We ran HSE06-D3(BJ)//r²SCAN+rVV10 on a neutral In atom on Al's site in AlN(0001̄) surface with hydrogen adatoms (H on three top atoms in four, 1.00 nm² cell) (remark: r2SCAN+rVV10 missed its lab check) and found that its E_seg(6→2), negative = favourable is -0.21 eV and its energy of the atom in the fourth layer relative to the sixth layer is -0.13 eV.

We ran rev-vdW-DF2//r²SCAN+rVV10 on a neutral Mg atom on Ga's site in clean GaAs(111)B-(2×2) surface (1.66 nm² cell) (remark: r2SCAN+rVV10 missed its lab check; may include the trapping of the dopant's carrier) and found that its E_seg(6→2), negative = favourable is 0.19 eV and its energy of the atom in the fourth layer relative to the sixth layer is -0.09 eV.